Q: What does HSE06 ΔSCF on r2SCAN geometries give for a scandium–silicon defect pair (Sc_Al–Si_Al) in wurtzite aluminum nitride (charge -1, atom: Sc with 4 N at 2.05 to 2.16 Å and 1 Si at 2.59 Å, part of the defect) (remark: such values missed their lab check, which had only other elements)?
A: The ΔEB(Sc 2p) relative to Sc_Al (q = 0) is -1.86 eV.

Task: estimate the r2SCAN ΔSCF on r2SCAN+rVV10 geometries result for a Zn atom (bonded to 2 O of the surface) of the adsorbed product of the step O-H* + O-Zn(OH)* → (O)2Zn* + H2O (earlier: ZnMe2 binds at O-H and loses Me as CH4, then H2O replaces the grafted group's Me with OH, releasing CH4) on amorphous SiO₂ surface at a coverage of 4.1 OH per nm² (coverage 0.69 per nm²) (remark: not checked against measurements; one small patch, and a learned potential made the glass; the surface is metastable, as it has a lower form; the product may have lower forms).
Answer: core-level Zn 2p3/2 binding-energy shift (relative to Zn bonded to 2 C in gaseous ZnMe2) 0.35 eV, initial-state part of the Zn 2p3/2 shift (relative to Zn bonded to 2 C in gaseous ZnMe2) 0.58 eV and final-state (screening) part of the Zn 2p3/2 shift (relative to Zn bonded to 2 C in gaseous ZnMe2) -0.23 eV

Task: estimate the rev-vdW-DF2 result for N2 adsorbed on Rh(111) precovered with 2.5 Me-amd per nm² (1.57 nm² cell, Me-amd: N,N'-dimethylacetamidinate) (remark: this method missed its lab check on clean surfaces; the clean surface's cell may differ in width).
Answer: shift in adsorption energy vs. the clean surface (positive if weaker) -0.06 eV

Task: estimate the rev-vdW-DF2//r2SCAN+rVV10 result for the removal of one surface atom as H2O(g) on surface formed by adsorbing HF on bare rutile GeO₂(110) at an areal density of 8.4 nm⁻² (1.07 nm² cell) (remark: not checked against measurements; an upper bound; sensitive to the slab's thickness).
Answer: energy cost of removal at the easiest site found, with any ligands abstracted from the surface 0.89 eV